Calculated properties

## CaTiPt2Sn in I-4m2
optB86b-vdW results
formation energy from the elements: -0.8 eV atom⁻¹

## YZn2Al in R-3m
HSE06 hybrid DFT results
remark: doubtful: it includes the strain energy of another functional's geometry
formation energy from the elements: -0.3 eV atom⁻¹

## nickel disilicide (NiSi2) in Fm-3m
rSCAN results
formation energy from the elements: -0.3 eV atom⁻¹
lab value: formation enthalpy -86.5 kJ/mol, or -0.299 eV/atom (298 K)

## NiAgIn in Imma
DFT-LDA results
remark: doubtful: it includes the strain energy of another functional's geometry
formation energy from the elements: 0.1 eV atom⁻¹

## CsRb2Br3F6 in C2/m
DFT (PBEsol) results
formation energy from the elements: -1.8 eV atom⁻¹

## CdHg2ZnTe4 in I-4
r2SCAN meta-GGA results
formation energy from the elements: -0.4 eV atom⁻¹

## KLaSTe in R3m
vdW-DF3-opt2 results
formation energy from the elements: -1.8 eV atom⁻¹

## GaAl3AsBi3 in P3m1
MACE-MPA-0 (machine-learned potential) results
formation energy from the elements: 0.0 eV atom⁻¹

## Na2AgCuSe2 in P-6m2
DFT (PBEsol) results
formation energy from the elements: -0.5 eV atom⁻¹

## MgCd2ZnSO3 in Pm
TPSS results
remark: doubtful: it includes the strain energy of another functional's geometry
formation energy from the elements: -1.4 eV atom⁻¹

## Y2Pt2Cu in Immm
BEEF-vdW results
formation energy from the elements: -0.9 eV atom⁻¹

## ilmenite-type MgSnO3 in R-3
vdW-DF2 results
formation energy from the elements: -2.3 eV atom⁻¹